Computed values

crystal & symmetry & functional & remark & result \\
\hline
ordered LaTe₀.₂₅Se₀.₇₅At & Cm, monoclinic & HSE06+D3(BJ) & - & energy of formation -1.96 eV/atom \\
AlCuSeS & Cc, monoclinic & r2SCAN meta-GGA & - & energy of formation -0.87 eV/atom \\
Zn₂Pt₄ScYSr₂ & C222, orthorhombic & MS0 & - & computed band gap 0.00 eV \\
Al₂Ni₂VTa & P4̄m2, tetragonal & HSEsol+SOC & - & volume 14.5 Å³/atom \\
VMoIrCu & Pmmm & MS-PBEl & - & volume 13.5 Å³/atom \\
ZnRhPtTi & I4̄m2, tetragonal & r2SCAN meta-GGA & - & resistivity from phonons at 300 K (in the basal plane) 38.18 μΩ cm; resistivity from phonons at 300 K (along c) 4.662 μΩ cm; electron-phonon coupling constant λ 0.218; electrons' mean free path at 300 K 12.19 nm \\
ordered AlAs₀.₅Sb₀.₅ & P3m1, trigonal & HSE06 hybrid DFT & - & computed smallest direct gap 0.917 eV \\
RbCN & Pmmn, orthorhombic & GGA-PBEsol & - & static permittivity 4.9 \\
Al₃Au₄ & I4/mmm, tetragonal & r²SCAN+SOC & - & volume 16.3 Å³/atom \\
CoSF & P3m1, trigonal & rVV10 & - & lowest optical phonon at the zone centre (negative if imaginary) 212.8 cm⁻¹ \\
GaScZnS₃Te & P1, triclinic & GGA-PBEsol & - & volume 24.3 Å³/atom \\
SnMg₃SrN₄ & Cm, monoclinic & WC & doubtful & hole mass (harmonic mean over directions) 1.120 m_e \\